DFT results

PET-OMAD-S (machine-learned potential) gives K2NiCl4 (P4/mmm) an elastic tensor component C44 of 6.32 GPa, a ν_H of 0.266, an isotropic aggregate V_P of 3.148 km/s, a S-wave velocity of the polycrystalline material of 1.778 km/s and an elastic Debye temperature θ_D of 194.3 K.